{"compound": "NaNpPd2P2", "space_group": "P-3m1", "method": "r²SCAN", "EFG tensor eigenvalue Vzz for Na [×10²¹ V/m²]": -0.55, "quadrupole asymmetry parameter for sodium": 0.00, "Na quadrupolar coupling magnitude [MHz]": 1.37, "highest ν_NQR(Na) [MHz]": 0.686}
{"compound": "AcS4Ta", "space_group": "I41/amd", "method": "r2SCAN+rVV10 shifted to the HSE06 gap", "n(0)": 2.34, "electronic contribution to the dielectric constant": 5.49, "589 nm refractive index": 2.50, "long-wavelength refractive-index anisotropy": 0.161, "birefringence at a wavelength of 589 nm": 0.193, "photon energy at which the direct absorption coefficient reaches 1 μm⁻¹ [eV]": 3.14}
{"compound": "BaCaPdAl", "space_group": "R3m", "method": "r2SCAN+rVV10", "real part of the relative permittivity at 633 nm": -9.6, "ε″(633 nm)": 7.1}
{"compound": "Al3B4O12Pu", "space_group": "C2", "method": "r²SCAN", "average electron effective mass [mₑ]": 36.00}